With r²SCAN+rVV10, we obtain for Cs4Zn2SnGeTe8 (F222) a r2SCAN phonon thermal conductivity in the a direction at 300 K from Boltzmann transport theory of 0.71 W m⁻¹ K⁻¹, a lattice contribution to the thermal conductivity along b at 300 K (Boltzmann transport, r2SCAN meta-GGA) of 0.30 W m⁻¹ K⁻¹, a c-axis lattice thermal conductivity at 300 K from the Boltzmann transport equation with r2SCAN of 0.29 W m⁻¹ K⁻¹, a Λ at κ_cum/κ_L = 0.5 (r2SCAN phonon BTE, 300 K) of 7.3 nm, a mean κ_lat at 300 K with no phonon–isotope scattering (r2SCAN phonon BTE) of 0.44 W m⁻¹ K⁻¹ and a Γ_4ph/Γ_total of heat-carrying phonons at 300 K (r2SCAN, BTE) of 14.6 %. Calculations on BeGa2GeN4 (Pc, No. 7) with r²SCAN yield a r2SCAN phonon thermal conductivity in the a direction at 300 K from Boltzmann transport theory of 70.18 W m⁻¹ K⁻¹, a lattice contribution to the thermal conductivity along b at 300 K (Boltzmann transport, r2SCAN meta-GGA) of 61.86 W m⁻¹ K⁻¹, a c-axis lattice thermal conductivity at 300 K from the Boltzmann transport equation with r2SCAN of 69.42 W m⁻¹ K⁻¹, a Λ at κ_cum/κ_L = 0.5 (r2SCAN phonon BTE, 300 K) of 284.2 nm, a mean κ_lat at 300 K with no phonon–isotope scattering (r2SCAN phonon BTE) of 74.86 W m⁻¹ K⁻¹ and a Γ_4ph/Γ_total of heat-carrying phonons at 300 K (r2SCAN, BTE) of 1.7 %. Calculations on La2Be2SiO7 (C2/c, No. 15) with r²SCAN yield a r2SCAN phonon thermal conductivity in the a direction at 300 K from Boltzmann transport theory of 6.47 W m⁻¹ K⁻¹, a lattice contribution to the thermal conductivity along b at 300 K (Boltzmann transport, r2SCAN meta-GGA) of 6.22 W m⁻¹ K⁻¹, a c-axis lattice thermal conductivity at 300 K from the Boltzmann transport equation with r2SCAN of 6.93 W m⁻¹ K⁻¹, a Λ at κ_cum/κ_L = 0.5 (r2SCAN phonon BTE, 300 K) of 49.5 nm, a mean κ_lat at 300 K with no phonon–isotope scattering (r2SCAN phonon BTE) of 6.61 W m⁻¹ K⁻¹ and a Γ_4ph/Γ_total of heat-carrying phonons at 300 K (r2SCAN, BTE) of 6.7 %. As measured, ZnO (P63mc) has a thermal conductivity of 60 W/(m K) (wurtzite, in the basal plane) and a thermal conductivity of 54 W/(m K) (single crystal, along c, 300 K). Calculations on wurtzite ZnO (P6_3mc, No. 186) with r²SCAN yield a r2SCAN phonon thermal conductivity in the a direction at 300 K from Boltzmann transport theory of 46.37 W m⁻¹ K⁻¹, a lattice contribution to the thermal conductivity along b at 300 K (Boltzmann transport, r2SCAN meta-GGA) of 46.37 W m⁻¹ K⁻¹, a c-axis lattice thermal conductivity at 300 K from the Boltzmann transport equation with r2SCAN of 52.98 W m⁻¹ K⁻¹, a Λ at κ_cum/κ_L = 0.5 (r2SCAN phonon BTE, 300 K) of 120.8 nm, a mean κ_lat at 300 K with no phonon–isotope scattering (r2SCAN phonon BTE) of 53.81 W m⁻¹ K⁻¹ and a Γ_4ph/Γ_total of heat-carrying phonons at 300 K (r2SCAN, BTE) of 14.5 %. Calculations on α-Ge3N4 with r²SCAN yield a r2SCAN phonon thermal conductivity in the a direction at 300 K from Boltzmann transport theory of 38.62 W m⁻¹ K⁻¹, a lattice contribution to the thermal conductivity along b at 300 K (Boltzmann transport, r2SCAN meta-GGA) of 38.62 W m⁻¹ K⁻¹, a c-axis lattice thermal conductivity at 300 K from the Boltzmann transport equation with r2SCAN of 59.23 W m⁻¹ K⁻¹, a Λ at κ_cum/κ_L = 0.5 (r2SCAN phonon BTE, 300 K) of 347.7 nm, a mean κ_lat at 300 K with no phonon–isotope scattering (r2SCAN phonon BTE) of 49.41 W m⁻¹ K⁻¹ and a Γ_4ph/Γ_total of heat-carrying phonons at 300 K (r2SCAN, BTE) of 2.8 %. Experimentally, AlSb (F-43m) has a thermal conductivity of 0.56 W/(cm K) and a thermal conductivity of 0.6 W/(cm K) (298 K, lattice part). With r²SCAN, we obtain for AlSb (P63mc) a r2SCAN phonon thermal conductivity in the a direction at 300 K from Boltzmann transport theory of 50.90 W m⁻¹ K⁻¹, a lattice contribution to the thermal conductivity along b at 300 K (Boltzmann transport, r2SCAN meta-GGA) of 50.90 W m⁻¹ K⁻¹, a c-axis lattice thermal conductivity at 300 K from the Boltzmann transport equation with r2SCAN of 42.99 W m⁻¹ K⁻¹, a Λ at κ_cum/κ_L = 0.5 (r2SCAN phonon BTE, 300 K) of 331.1 nm, a mean κ_lat at 300 K with no phonon–isotope scattering (r2SCAN phonon BTE) of 50.71 W m⁻¹ K⁻¹ and a Γ_4ph/Γ_total of heat-carrying phonons at 300 K (r2SCAN, BTE) of 23.0 %. Calculations on Cu2CdSiTe2S2 (C2, No. 5) with r²SCAN yield a r2SCAN phonon thermal conductivity in the a direction at 300 K from Boltzmann transport theory of 3.58 W m⁻¹ K⁻¹, a lattice contribution to the thermal conductivity along b at 300 K (Boltzmann transport, r2SCAN meta-GGA) of 3.89 W m⁻¹ K⁻¹, a c-axis lattice thermal conductivity at 300 K from the Boltzmann transport equation with r2SCAN of 3.85 W m⁻¹ K⁻¹, a Λ at κ_cum/κ_L = 0.5 (r2SCAN phonon BTE, 300 K) of 133.7 nm, a mean κ_lat at 300 K with no phonon–isotope scattering (r2SCAN phonon BTE) of 3.78 W m⁻¹ K⁻¹ and a Γ_4ph/Γ_total of heat-carrying phonons at 300 K (r2SCAN, BTE) of 13.8 %. Calculations on RaTaNbSe4 (Pm, No. 6) with r²SCAN (remark: without scattering by electrons) yield a r2SCAN phonon thermal conductivity in the a direction at 300 K from Boltzmann transport theory of 1.28 W m⁻¹ K⁻¹, a lattice contribution to the thermal conductivity along b at 300 K (Boltzmann transport, r2SCAN meta-GGA) of 1.36 W m⁻¹ K⁻¹, a c-axis lattice thermal conductivity at 300 K from the Boltzmann transport equation with r2SCAN of 0.68 W m⁻¹ K⁻¹, a mean κ_lat at 300 K with no phonon–isotope scattering (r2SCAN phonon BTE) of 1.10 W m⁻¹ K⁻¹ and a largest eigenvalue of κ_lat (r2SCAN, phonon BTE, T = 300 K) of 1.36 W m⁻¹ K⁻¹. With r²SCAN, we obtain for YAsO4 (P2_1/c, No. 14) a r2SCAN phonon thermal conductivity in the a direction at 300 K from Boltzmann transport theory of 3.10 W m⁻¹ K⁻¹, a lattice contribution to the thermal conductivity along b at 300 K (Boltzmann transport, r2SCAN meta-GGA) of 3.01 W m⁻¹ K⁻¹, a c-axis lattice thermal conductivity at 300 K from the Boltzmann transport equation with r2SCAN of 3.33 W m⁻¹ K⁻¹, a Λ at κ_cum/κ_L = 0.5 (r2SCAN phonon BTE, 300 K) of 11.9 nm, a mean κ_lat at 300 K with no phonon–isotope scattering (r2SCAN phonon BTE) of 3.14 W m⁻¹ K⁻¹ and a Γ_4ph/Γ_total of heat-carrying phonons at 300 K (r2SCAN, BTE) of 7.3 %. In experiments on InAs (F-43m), the thermal conductivity is 27 W/(m K) (zincblende, 298 K). Calculations on zinc-blende InAs (F-43m) with r²SCAN+rVV10 yield a r2SCAN phonon thermal conductivity in the a direction at 300 K from Boltzmann transport theory of 26.81 W m⁻¹ K⁻¹, a lattice contribution to the thermal conductivity along b at 300 K (Boltzmann transport, r2SCAN meta-GGA) of 26.81 W m⁻¹ K⁻¹, a c-axis lattice thermal conductivity at 300 K from the Boltzmann transport equation with r2SCAN of 26.81 W m⁻¹ K⁻¹, a Λ at κ_cum/κ_L = 0.5 (r2SCAN phonon BTE, 300 K) of 434.8 nm, a mean κ_lat at 300 K with no phonon–isotope scattering (r2SCAN phonon BTE) of 26.87 W m⁻¹ K⁻¹ and a Γ_4ph/Γ_total of heat-carrying phonons at 300 K (r2SCAN, BTE) of 24.0 %. With r²SCAN+rVV10, we obtain for GaPSe4 (P-42c, No. 112) a r2SCAN phonon thermal conductivity in the a direction at 300 K from Boltzmann transport theory of 2.39 W m⁻¹ K⁻¹, a lattice contribution to the thermal conductivity along b at 300 K (Boltzmann transport, r2SCAN meta-GGA) of 2.39 W m⁻¹ K⁻¹, a c-axis lattice thermal conductivity at 300 K from the Boltzmann transport equation with r2SCAN of 0.59 W m⁻¹ K⁻¹, a Λ at κ_cum/κ_L = 0.5 (r2SCAN phonon BTE, 300 K) of 9.6 nm, a mean κ_lat at 300 K with no phonon–isotope scattering (r2SCAN phonon BTE) of 1.86 W m⁻¹ K⁻¹ and a Γ_4ph/Γ_total of heat-carrying phonons at 300 K (r2SCAN, BTE) of 14.0 %. Calculations on Lu4Zr3O12 (P-1, No. 2) with r²SCAN yield a r2SCAN phonon thermal conductivity in the a direction at 300 K from Boltzmann transport theory of 4.74 W m⁻¹ K⁻¹, a lattice contribution to the thermal conductivity along b at 300 K (Boltzmann transport, r2SCAN meta-GGA) of 5.43 W m⁻¹ K⁻¹, a c-axis lattice thermal conductivity at 300 K from the Boltzmann transport equation with r2SCAN of 4.35 W m⁻¹ K⁻¹, a Λ at κ_cum/κ_L = 0.5 (r2SCAN phonon BTE, 300 K) of 55.1 nm, a mean κ_lat at 300 K with no phonon–isotope scattering (r2SCAN phonon BTE) of 4.93 W m⁻¹ K⁻¹ and a Γ_4ph/Γ_total of heat-carrying phonons at 300 K (r2SCAN, BTE) of 7.6 %.